Computed values

hcp Hf (P63/mmc), (0001)-oriented surface, film thickness 7.6 Å / WC / electronic DOS in a window of about ±0.2 eV centered on the Fermi energy 1.791 states/eV per atom
Ni2GeSi (Pmc21) / PBE / electronic DOS in a window of about ±0.2 eV centered on the Fermi energy 0.302 states/eV per atom
Ru2GeSi (P4/mmm) / r2SCAN / electronic DOS in a window of about ±0.2 eV centered on the Fermi energy 0.149 states/eV per atom
LaPd2Sb2 (P4/nmm), (100)-oriented surface, film thickness 4.7 Å / PBE (remark: doubtful: the average over energy may be far from the value at the Fermi level itself, and can even change the other way) / electronic DOS in a window of about ±0.2 eV centered on the Fermi energy 0.534 states/eV per atom